Formula	Symmetry	Case	Method	Remark	Calculated E_gap [eV]	expt.
CuCdGaS3	Cm, No. 8	-	hybrid DFT (HSE06)	-	1.41	-
BeCd2SeTe2(1 0 0)	I-4m2, No. 119	6.4-Å-thick slab	hybrid DFT (HSE06)	-	1.96	-
ordered Zr0.2Ti0.8(1 1 0)	I4/m, No. 87	13.9-Å-thick slab	hybrid DFT (HSE06)	-	0.00	-
BaSiTe3(1 0 0)	P-1, No. 2	11.3-Å-thick slab	hybrid DFT (HSE06)	-	1.90	-
ordered Sn0.25Ge0.75(0 1 0)	Imm2, No. 44	H-passivated thin film, t = 13.7 Å	hybrid DFT (HSE06)	doubtful	0.21	-
Ti2HgBr4	C2/m, No. 12	-	DFT (r2SCAN)	-	0.29	-
YInSe3	P3m1, No. 156	two-dimensional crystal, 1L	HSE06+D3(BJ)	-	1.15	-
Zr6PdIn	I4/mmm	(100) surface, 8.8 Å film	hybrid DFT (HSE06)	-	0.00	-
Al5GaP4As2	Cm, No. 8	-	M06	-	2.85	-
Ti2NiAu	P4mm, No. 99	-	HISS	-	0.00	-
MnO	P-62m, No. 189	-	SOGGA11	-	0.00	MnO (manganosite, Fm-3m): band gap = 3.6 eV
Pb2CdSn2S5	R-3m, No. 166	-	HSE03	-	0.52	-
BiGaO3(11-20)	R-3, No. 148	10.3-Å-thick slab	HISS	-	4.50	-
Sr3MgCd3La	I4/mmm, No. 139	-	DFT (r2SCAN)	-	0.00	-
K3ScH2F4	C2/m, No. 12	-	hybrid DFT (HSE06)	-	5.38	-
Ag2Al(0 1 0)	Cm, No. 8	8.7-Å-thick slab	hybrid DFT (HSE06)	-	0.00	-
CaAg2ZnF8	C2/m	-	vdW-DF3-opt2	-	0.00	-
ZnAl4As4Se(11-20)	R3m, No. 160	4.0-Å-thick slab	sX-LDA	-	2.37	-
Cs2HgSnTe4(1 0 0)	I-42m, No. 121	4.5-Å-thick slab	hybrid DFT (HSE06)	-	2.22	-
Sr2Au2Al(1 0 0)	Fdd2, No. 43	5.4-Å-thick slab	r²SCAN+D4+SOC	-	0.00	-
Ni3Te2Se4	C2/m	(110) surface, 3.6 Å film	DFT-LDA	-	0.00	-
La2RuSi(11-20)	R3m, No. 160	4.2-Å-thick slab	r²SCAN+SOC	-	0.00	-
Ti2RhNiSb2(11-20)	R3m, No. 160	6.3-Å-thick slab	hybrid DFT (HSE06)	-	0.00	-
Co3Sn4(10-11)	R-3m, No. 166	10.3-Å-thick slab	r²SCAN+rVV10	-	0.00	-
FeIr2Al4	P4/mmm, No. 123	-	DFT (r2SCAN)	-	0.00	-
V4N3(1 0 0)	I4/mmm, No. 139	4.0-Å-thick slab	HISS	-	0.00	-
IrGa2O6(1 0 0)	Pnnm, No. 58	9.0-Å-thick slab	hybrid DFT (HSE06)	-	0.00	-
BaRu2O6(1 0 0)	Pbam, No. 55	12.0-Å-thick slab	DFT (PBEsol)	-	0.00	-
Zn5CdSnO8	Immm, No. 71	-	hybrid DFT (HSE06)	-	2.15	-
CsAuSe3(0 0 1)	C2/c, No. 15	14.1-Å-thick slab	BLYP	-	1.58	-
CsAuF6(11-20)	R-3, No. 148	8.0-Å-thick slab	HISS	-	5.56	-
ZnInPS(11-20)	R3m, No. 160	4.0-Å-thick slab	HISS	-	3.45	-